When NiAl5 (Amm2) is calculated with EAM (force field) (remark: doubtful: it relaxed to a cell whose proportions differ from the given one's by over 8%), the frequency of the lowest Γ-point optical mode (negative values denote imaginary frequencies) is 95.18 cm-1. We ran PET-OMAD-S (machine-learned potential) on GeSb2Se2Te2 (I-4m2) and found that its frequency of the lowest Γ-point optical mode (negative values denote imaginary frequencies) is -97.95 cm-1. We ran EAM (force field) on CoAg2Cu (Pmm2) and found that its frequency of the lowest Γ-point optical mode (negative values denote imaginary frequencies) is 83.69 cm-1. We ran MACE-MPA-0+D3(BJ) (machine-learned potential) on AgLiTa2O6 (Cmmm) and found that its frequency of the lowest Γ-point optical mode (negative values denote imaginary frequencies) is -211.6 cm-1. We ran PBE on trigonal InGaAlAs3 (#156) (under uniaxial strain of -0.75% in the [11-20] direction) and found that its frequency of the lowest Γ-point optical mode (negative values denote imaginary frequencies) is 43.56 cm-1. When RbAgI2 (P-3m1) (at 4 GPa) is calculated with WC, the frequency of the lowest Γ-point optical mode (negative values denote imaginary frequencies) is 72.91 cm-1. When tetragonal GeTi3O8 (#115) is calculated with PBE, the frequency of the lowest Γ-point optical mode (negative values denote imaginary frequencies) is 71.76 cm-1, the average electronic part of the relative permittivity is 6.043, the mean long-wavelength refractive index is 2.458 and the optical anisotropy Δn (n_e − n_o) is -0.052. We ran PBEsol on LiAsF6 (R-3) (-2% uniaxial strain along [11-20]) and found that its frequency of the lowest Γ-point optical mode (negative values denote imaginary frequencies) is 88.87 cm-1, its average electronic part of the relative permittivity is 2.077 and its mean long-wavelength refractive index is 1.441. When rhombohedral boron subphosphide (#166) (pressure: 3 GPa) is calculated with PBE, the frequency of the lowest Γ-point optical mode (negative values denote imaginary frequencies) is 328.8 cm-1. When monoclinic InAlGaSb3 (#8) is calculated with PET-MAD-S 1.6 (machine-learned potential), the frequency of the lowest Γ-point optical mode (negative values denote imaginary frequencies) is 37.70 cm-1. When cubic tungsten(VI) oxide (#221) ((110) biaxial strain, ε = +1.5%) is calculated with r2SCAN, the frequency of the lowest Γ-point optical mode (negative values denote imaginary frequencies) is -346.5 cm-1. When niccolite (nickel arsenide) ((10-10) biaxial strain, ε = +1%) is calculated with PET-OMat-S (machine-learned potential), the frequency of the lowest Γ-point optical mode (negative values denote imaginary frequencies) is 118.7 cm-1. When hexagonal SbTaS4 (#187) is calculated with rVV10, the frequency of the lowest Γ-point optical mode (negative values denote imaginary frequencies) is 19.06 cm-1. We ran PBE on a sheet of GeSb2Te4 and found that its frequency of the lowest Γ-point optical mode (negative values denote imaginary frequencies) is 28.81 cm-1. We ran PBE on rhombohedral sulphur trioxide (#167) and found that its frequency of the lowest Γ-point optical mode (negative values denote imaginary frequencies) is -215.9 cm-1, its average electronic part of the relative permittivity is 6.715 and its mean long-wavelength refractive index is 2.591. We ran PW91 on Na3P (Fm-3m) and found that its frequency of the lowest Γ-point optical mode (negative values denote imaginary frequencies) is 113.8 cm-1. When TiCoAl2 (P3m1) is calculated with EAM (force field) (remark: doubtful: it relaxed to a cell whose proportions differ from the given one's by over 8%), the frequency of the lowest Γ-point optical mode (negative values denote imaginary frequencies) is 80.47 cm-1. We ran PBE on InTaO3 (R32) and found that its frequency of the lowest Γ-point optical mode (negative values denote imaginary frequencies) is -50.82 cm-1. We ran PBEsol on tetragonal SrCaHf2O6 (#123) and found that its frequency of the lowest Γ-point optical mode (negative values denote imaginary frequencies) is -146.3 cm-1. We ran MACE-MPA-0 (machine-learned potential) on cubic perovskite potassium niobium oxide (+2% biaxial strain in (001), no Poisson relaxation) and found that its frequency of the lowest Γ-point optical mode (negative values denote imaginary frequencies) is -306.6 cm-1. When rhombohedral PbSnBr4 (#166) is calculated with rev-vdW-DF2, the frequency of the lowest Γ-point optical mode (negative values denote imaginary frequencies) is 16.10 cm-1. We ran PBE+D3 on tetragonal PbSnO2 (#99) (under uniaxial strain of +1% in the [001] direction) and found that its frequency of the lowest Γ-point optical mode (negative values denote imaginary frequencies) is 94.38 cm-1. We ran SevenNet-l3i5 (machine-learned potential) on Sc2RuAlO6 (P4/mmm) and found that its frequency of the lowest Γ-point optical mode (negative values denote imaginary frequencies) is -307.7 cm-1. We ran PBE on rhombohedral CaAl2HfO6 (#155) and found that its frequency of the lowest Γ-point optical mode (negative values denote imaginary frequencies) is -201.4 cm-1, its average electronic part of the relative permittivity is 4.331, its mean long-wavelength refractive index is 2.081 and its optical anisotropy Δn (n_e − n_o) is -0.011. Experimentally, AlP (F-43m) has an electronic permittivity of 7.54. When 2H-aluminium phosphide is calculated with r2SCAN, the frequency of the lowest Γ-point optical mode (negative values denote imaginary frequencies) is 111.7 cm-1 and the average electronic part of the relative permittivity is 7.378. When rhombohedral La2CoNiSe6 (#148) is calculated with MACE-MPA-0 (machine-learned potential), the frequency of the lowest Γ-point optical mode (negative values denote imaginary frequencies) is 64.28 cm-1. When cubic LiGaC (#216) is calculated with PBEsol, the frequency of the lowest Γ-point optical mode (negative values denote imaginary frequencies) is 447.9 cm-1. When orthorhombic CaCdSbI (#25) (pressure: 1 GPa) is calculated with r2SCAN, the frequency of the lowest Γ-point optical mode (negative values denote imaginary frequencies) is 19.27 cm-1. When In4PAsSb2 (Pmm2) is calculated with PET-OMat-S (machine-learned potential), the frequency of the lowest Γ-point optical mode (negative values denote imaginary frequencies) is 33.92 cm-1. When orthorhombic In2GaSb3 (#44) (under uniaxial strain of +3.6% in the [100] direction) is calculated with PET-OMat-S (machine-learned potential), the frequency of the lowest Γ-point optical mode (negative values denote imaginary frequencies) is 42.01 cm-1. When rhombohedral Al2AsSb (#160) ((0001) biaxial strain, ε = -1.5%) is calculated with PBE, the frequency of the lowest Γ-point optical mode (negative values denote imaginary frequencies) is 59.01 cm-1. When monoclinic TiSiN2O (#9) is calculated with PBEsol, the frequency of the lowest Γ-point optical mode (negative values denote imaginary frequencies) is 142.8 cm-1.